formula	space group	case	functional	result
trigonal Ba₁₂La₇LuTi₈Nb₈O₆₀	No. 156	-	r²SCAN	volumetric mass density 6.29 g/cm^3; energy relative to competing phases 47 meV per atom; atomisation energy per atom 6.65 eV atom⁻¹
Sr2Pt4In3	Cmce	-	GGA-PBEsol	volumetric mass density 11.39 g/cm^3; energy relative to competing phases 27 meV per atom; density of states at the Fermi level 0.40 per eV per atom
orthorhombic copper(I) tetrathiophosphate (Cu₃PS₄)	No. 31	non-spin-polarized	r²SCAN	volumetric mass density 4.24 g/cm^3; atomisation energy per atom 3.73 eV atom⁻¹
triclinic NbZn₁₅Sn₁₆As₂₄N₈	No. 1	-	r²SCAN	formation enthalpy -0.1 eV atom⁻¹
K2Pt(CN)6	P-31m	-	HSE	calculated Eg 7.3 eV
tetragonal Ti₃Si	No. 86	(001) surface	r²SCAN	workfunction 4.1 eV
rhombohedral CdGa₂GeO₆	No. 146	-	r²SCAN (on a learned potential's structures, which DFT didn't relax again where its forces were small, with any size correction from that potential's own relaxations)	migration barrier Em for 3D O diffusion by the vacancy mechanism 1.12 eV
cubic ordered Sr₀.₂₅Ca₀.₇₅O	No. 221	Cu in an interstitial position (Cuᵢ)	r²SCAN, against HSE06's band edges	EC − ED 0.66 eV; energy separation between the deepest defect level and the nearest band edge 1.08 eV